{"compound": "AgCd2AlS4", "space_group": "I-42m, No. 121", "system": "(100) face, 14.3 Å slab", "method": "PBEsol", "computed band gap [eV]": 1.22}
{"compound": "HfPd6Al", "space_group": "P4/mmm, No. 123", "system": "point defect Sc(Hf), substituted fraction x = 1/4", "method": "PBEsol", "substitution energy [eV]": 0.24}
{"compound": "Ru2RhAl3", "space_group": "P-3m1, No. 164", "system": "(10-10) face, 14.6 Å slab", "method": "WC", "density of states within about 0.2 eV of the Fermi level [states/eV per atom]": 0.658}
{"compound": "IrGe4", "space_group": "Ccce, No. 68", "system": "(001) face, 8.5 Å slab", "method": "HSE06", "computed band gap [eV]": 0.00}
{"compound": "HfZr2NbN4", "space_group": "P4/mmm, No. 123", "system": "(110) face, 11.2 Å slab", "method": "r2SCAN", "work function [eV]": 2.26}
{"compound": "IrRuRh3Pt2", "space_group": "Cm, No. 8", "method": "PET-OMAD-S (machine-learned potential)", "volume [Å³ per atom]": 13.9}
{"compound": "Ca2Pt2Cd", "system": "film, in (010) orientation,, approx. thickness 9 Å, Pd instead of the outermost Pt", "method": "HSE06", "density of states within about 0.2 eV of the Fermi level [states/eV per atom]": 0.285}
{"compound": "Hf4TaSe10", "space_group": "C2/m, No. 12", "method": "r2SCAN+D3(BJ)", "lattice constant a [Å]": 22.89, "lattice constant b [Å]": 3.690, "lattice constant c [Å]": 8.913}
{"compound": "HfCoNiIn", "space_group": "F-43m, No. 216", "method": "PBEsol", "lattice constant a [Å]": 6.178, "density [g/cm³]": 11.57, "mean distance to the nearest neighbour [Å]": 2.675, "shortest distance between two atoms [Å]": 2.675}
{"compound": "SrSn2Te3", "space_group": "P-3m1, No. 164", "system": "(11-20) face, 11.3 Å slab", "method": "PBEsol", "electron affinity [eV]": 3.57}
{"compound": "ordered Sr1.5Ca0.5Pd2CuGe3", "space_group": "Cm, No. 8", "method": "PET-OMat-S (machine-learned potential)", "transverse speed of sound in a polycrystal [km/s]": 2.025, "elastic Debye temperature [K]": 244.4}
{"compound": "SrMgHfPt2", "space_group": "I-4m2", "system": "(100) surface, 6.5 Å film", "method": "TM", "remark": "doubtful: it includes the strain energy of another functional's geometry", "surface energy [J/m²]": 1.35}
{"compound": "Ir2Ni8Zn", "space_group": "C2/m, No. 12", "system": "(100) face, 12.2 Å slab", "method": "HISS", "work function [eV]": 4.76}
{"compound": "Cs2LiCrBr6", "space_group": "P-3m1, No. 164", "method": "SevenNet-0 (machine-learned potential)", "energy of formation [eV per atom]": -1.52}
{"compound": "Sr2Pt2In", "space_group": "C2/c, No. 15", "method": "r2SCAN+D3(BJ)-ATM", "remark": "doubtful: it includes the strain energy of another functional's geometry", "energy of formation [eV per atom]": -0.93}
{"compound": "TaIrRh", "space_group": "P6_3/mmc, No. 194", "method": "rMS-RPBEl", "density of states within about 0.2 eV of the Fermi level [states/eV per atom]": 0.678}